Computed values

At the HSE06 level, a silver atom occupying a gallium lattice site in GaN (charge +1, spin 3/2, about C3v symmetry, nucleus: Ga with 4 N at 1.93 to 1.96 Å, 3.24 Å from the atom with the most spin, mean of 3 alike) shows a ⁶⁹Ga quadrupole coupling constant of 11.9 MHz, an asymmetry parameter of the electric-field-gradient (EFG) tensor of 0.39, a site spin magnetisation (Voronoi-cell integration) of -0.001 electrons, a spin-up minus spin-down s occupation in the atom's PAW sphere of -0.004 electrons, a N_p↑ − N_p↓ in the atom's PAW sphere of -0.005 electrons and a d-orbital spin population in the atom's PAW sphere of 0.008 electrons.